Calculated properties

At the r2SCAN+D3(BJ) level, Ca2AsPS6 in R3 shows a formation energy of -1.16 eV/atom.
At the SevenNet-0 (machine-learned potential) level, CaLa2TiO6 in R-3 shows a formation energy of -3.31 eV/atom.
At the optPBE-vdW level, Y2ZnSb4 in P-4m2, No. 115 shows a formation energy of -0.67 eV/atom.
At the PET-MAD-S 1.6 (machine-learned potential) level, LiCaP in P4/nmm, No. 129 shows a formation energy of -1.18 eV/atom.
According to HSE, Ag3B in P6322 (remark: doubtful: it includes the strain energy of another functional's geometry) has a formation energy of 0.58 eV/atom.
At the r²SCAN level, La2MgScNi4Ga4 in C2/m, No. 12 shows a formation energy of -0.55 eV/atom.
At the DFT-LDA level, inverse Heusler Ti2CoAl shows a formation energy of -0.28 eV/atom.
At the DFT-LDA level, HgGa4P4Se in R3m (remark: doubtful: it includes the strain energy of another functional's geometry) shows a formation energy of -0.35 eV/atom.